## reaction RuCp2* → Ru(Cp)* + (Cp)* on Ru(0001) precovered with 3.8 CO per nm², lateral cell area: 1.59 nm²
r2SCAN+rVV10//rev-vdW-DF2 results
remark: the same calculation in rev-vdW-DF2 missed its lab check on clean surfaces' barriers; any barrier to entering the layer is left out; the saddle is mainly another motion than the bond's breaking
energy of the transition state relative to the gas-phase reactant: -0.42 eV

## the reaction N2H4* → 2 NH2* on Mo(110) precovered with 2.3 acac per nm², 1.75 nm² cell, acac: acetylacetonate
optB88-vdW//rev-vdW-DF2 results
remark: the same calculation in rev-vdW-DF2 missed its lab check on clean surfaces' barriers; the layer has a lower arrangement that the search missed; any barrier to entering the layer is left out
energy of the transition state relative to the gas-phase reactant: -1.43 eV

## bond cleavage in H$_2$O* yielding OH* and H* on the (211) facet of Ir after preadsorption of 1.6 C5H4Et per nm², lateral cell area: 1.82 nm²
RPBE//rev-vdW-DF2 results
remark: any barrier to entering the layer is left out
energy of the transition state relative to the gas-phase reactant: 0.34 eV

## reaction Rh(cod)(Cp)* → Rh(cyclo[CCHCHCHCH])(cod)* + H* on Rh(111) precovered with 7.6 CO per nm², 1.57 nm² cell, cod: 1,5-cyclooctadiene
rev-vdW-DF2 results
remark: this method missed its lab check on clean surfaces' barriers; any barrier to entering the layer is left out
energy of the transition state relative to the gas-phase reactant: -1.55 eV